[hybrid DFT (HSE06)] Li2TeBr4I2 [I4/m]: theoretical band gap E_g = 1.05 eV
[DFT (r2SCAN)] Mg3Hf3NiPd5 [Cmm2], at 4 GPa: longest Mg–X distance (X = first-shell neighbor) = 3.298 angstrom, volume change = -3.323 %
[Hartree-Fock] Ti2FeLiO6 [R3] (remark: not the ground state): elastic tensor component C44 = 83.17 GPa, largest on-site spin moment = 4.599 Bohr magnetons, Hill-averaged Poisson ratio = 0.264, longitudinal sound velocity v_l (polycrystalline) = 8.822 km s⁻¹, polycrystalline shear wave velocity = 4.992 km s⁻¹, Θ_D (elastic) = 762.7 K
[DFT (r2SCAN)] ordered Mg0.2Hg0.6Zn0.2Te [R3m], -2.4% axial strain in the [11-20] direction (remark: doubtful: differences from other cells or methods may come from unequal k-meshes, smearings or other settings; without LO-TO splitting): highest-frequency Γ mode without LO–TO splitting = 263 cm⁻¹